Calculated properties

Crystal & Space group & System & Method & Result & lab value \\
\hline
VCrBr$_3$Cl$_3$ & - & 2D sheet & HSE06 & maximum atom-resolved spin moment 3.039 μB & - \\
VW$_3$Si$_8$ & #71 & - & rev-vdW-DF2 & calculated E$_g$ 0.0 eV & - \\
Ga$_4$P$_2$AsSb & #8 & (010) slab, 4.0 Å thick film & HSE06@PBE & conduction band minimum below the vacuum level 3.4 eV & - \\
BaSi & Cmcm & (100) surface, 7.4 Å film & PBEsol & mean distance to the closest neighbouring atom 2.872 angstrom; geometric slab thickness excluding atomic radii 4.784 angstrom; smallest interatomic separation 2.410 angstrom & - \\
Ti$_3$CN$_2$ & #71 & (001) slab, 18.0 Å thick film & PBE & electronic density of states near the Fermi level (within about 0.2 eV) 0.378 states/eV per atom & - \\
Nb & - & (110) slab, 9.3 Å thick film & PBE & mean distance to the closest neighbouring atom 2.761 angstrom; geometric slab thickness excluding atomic radii 6.793 angstrom; smallest interatomic separation 2.761 angstrom & - \\
HfO2 & P42/nmc & (100) surface, 10.8 Å film & r2SCAN & conduction band minimum below the vacuum level 1.8 eV & HfO2 (phase not stated): electron affinity = 2.7 eV \\
MgSn$_3$O$_4$ & #107 & 2D sheet, 1 ML & PBEsol+D3 & heat of formation -1.5 eV/atom & - \\